{"formula": "AgCuIn2S4", "sg": "I-42m", "case": "S vacancy", "xc": "r2SCAN with HSE06 band edges", "remark": "further charges may be stable", "(2+/0) level relative to the valence band maximum [eV]": 0.11, "(2+/0) level's depth below the conduction band minimum [eV]": 0.97}
{"formula": "chalcopyrite BeGeP2", "case": "antimony substitutional on germanium", "xc": "r2SCAN with HSE06 band edges", "remark": "further charges may be stable", "(+/0) level relative to the valence band maximum [eV]": 1.39, "(+/0) level's depth below the conduction band minimum [eV]": 0.23}
{"formula": "Pb0.486Ge0.514Te", "sg": "Fm-3m", "case": "random alloy", "xc": "r2SCAN+rVV10", "remark": "The cell didn't keep the structure that is given, since the atoms of one kind of site moved 0.15 Å together, so its values are those of a distorted form", "alloy formation energy relative to the end members [meV per atom]": 19.3, "alloy interaction parameter [eV per shared site]": 0.155, "ρ_calc [g/cm3]": 7.09, "unit-cell volume increase over the Vegard value [%]": 4.0}
{"formula": "Na2MgSi5O12 clinopyroxene", "case": "hydrogen interstitial, in the growth that favours it most", "xc": "r2SCAN with HSE06 band edges", "formation energy in the +1 charge state with the Fermi level at the valence band maximum [eV]": -2.20, "formation energy in the -1 charge state with the Fermi level at the valence band maximum [eV]": 7.27}
{"formula": "PrPtAl", "sg": "Pnma", "case": "(101) surface, ending in Pr over Pt", "xc": "r2SCAN meta-GGA", "change in distance of the outermost Pr atoms from the slab midplane on relaxation [angstrom]": -0.06}
{"formula": "Sr4As2O", "sg": "I4/mmm", "case": "Gd on Sr's site, site 4c at 0 0.5 0", "xc": "HSE06 hybrid DFT", "remark": "4f levels left out", "(+/0) level relative to the valence band maximum [eV]": 1.83, "(+/0) level's depth below the conduction band minimum [eV]": 0.00}
{"formula": "zincblende beryllium selenide", "sg": "F-43m", "case": "selenium self-interstitial", "xc": "r2SCAN with HSE06 band edges", "(2+/+) level relative to the valence band maximum [eV]": 0.30, "(2+/+) level's depth below the conduction band minimum [eV]": 3.19, "(+/0) level relative to the valence band maximum [eV]": 0.58, "(+/0) level's depth below the conduction band minimum [eV]": 2.92}
{"formula": "ScTiSbO6", "sg": "P-31c", "case": "self-localized electron", "xc": "r2SCAN meta-GGA", "trapping energy E_trap [eV]": 0.42, "trap level below the conduction band edge [eV]": 1.23, "lattice distortion energy [eV]": 0.81, "hopping energy barrier E_hop [eV]": 0.12}